Calculated properties

Task: estimate the HSE06 on r2SCAN+rVV10 geometries result for tetragonal (P42/nmc) ZrO2 with Ge on 6.25% of the cation sites (clamped to the polar phase's (111) plane at +3% biaxial strain, in its own lowest orientation, one quasi-random Zr30Ge2O64 cell) (remark: the same calculation in r2SCAN+rVV10 missed its lab check; the tetragonal cell is distorted, and is tetragonal only on average).
Answer: energy relative to the monoclinic film -5.0 meV per formula unit

Q: What does r2SCAN+rVV10 give for tetragonal (P42/nmc) HfO2 with Si on 6.25% of the cation sites (clamped to the polar phase's (111) plane at +3% biaxial strain, in its own lowest orientation, one quasi-random Hf30Si2O64 cell) (remark: this method missed its lab check; the tetragonal cell is distorted, and is tetragonal only on average)?
A: The energy relative to the monoclinic film is -15.9 meV per formula unit.

Q: What does GGA-PBEsol give for t-phase ZrO2 (space group P42/nmc) with 6.25 cation% Si (coherent with the (111) plane of the polar phase at +2% biaxial strain, in its own most stable orientation, one SQS supercell (Zr30Si2O64)) (remark: the same calculation in r2SCAN+rVV10 missed its lab check; the tetragonal cell is distorted, and is tetragonal only on average)?
A: The energy relative to the monoclinic film is -37.7 meV per formula unit.

Q: What does r2SCAN+rVV10 give for polar orthorhombic Hf0.5Zr0.5O2 (space group 29) with a cation-site Si fraction of 6.25% (coherent with the (001) plane of the polar phase at +2% biaxial strain, in its own most stable orientation, one SQS supercell (Hf15Zr15Si2O64)) (remark: not checked against measurements)?
A: The energy relative to the monoclinic film is 50.7 meV per formula unit.